Simulation summary

Task: estimate the r2SCAN+rVV10 result for Fd-3m LaNi2(110) on Fm-3m HfO2(110).
Answer: shortest nearest-neighbor distance across the interface 1.91 angstrom and interface dipole 0.00 eV

Task: estimate the r²SCAN result for crystalline Cu3Ir on an a-HfO2 substrate (remark: a learned potential made the glass; this method failed its lab check).
Answer: EWF 4.812 eV